- MgMnSn<sub>2</sub>O<sub>6</sub> in R3, no. 146: SevenNet-l3i5 (machine-learned potential) shear modulus (Hill average) 57.90 GPa, Young's modulus (Hill average) 152.5 GPa, elastic constant C11 251.8 GPa, elastic constant C12 123.3 GPa, elastic constant C13 82.58 GPa, elastic constant C33 191.7 GPa
- TaW5Mo4 in P4/mmm, +3% biaxial strain in the (001) plane: rSCAN reflectance at 589 nm 58.10 %, refractive index at 589 nm 3.789, extinction coefficient at 589 nm 3.638, refractive index at 193 nm 1.042, extinction coefficient at 193 nm 3.171
- ZrCoNiZn in F222, -3% biaxial strain in the (110) plane: r²SCAN density of states within about 0.2 eV of the Fermi level 0.597 states/eV per atom, mean Fermi velocity 3.751 10⁵ m/s, energy relative to the unstrained cell 13.55 meV/atom, mean in-plane stress, positive in tension -4.421 GPa
- MnFeSe<sub>2</sub> in P-4m2, no. 115, +3% strain along [001], no Poisson relaxation: rev-vdW-DF2 net magnetic moment 0.78 μB per atom
- Mn<sub>4</sub>Hg<sub>2</sub>SeTe<sub>5</sub> in Cm, no. 8: r²SCAN formation energy -0.47 eV per atom
- In<sub>3</sub>Ga<sub>5</sub>Sb<sub>5</sub>As<sub>3</sub> in Pmm2, no. 25, +1.5% isotropic strain within the (100) plane: vdW-DF2 volume 33.6 Å³ per atom
- FeNiAl<sub>2</sub> in P4/mmm, no. 123: SevenNet-0 (machine-learned potential) volume 11.9 Å³ per atom
- Cu<sub>2</sub>CoCl<sub>4</sub> in I-42m, no. 121: HSE03 computed band gap 2.70 eV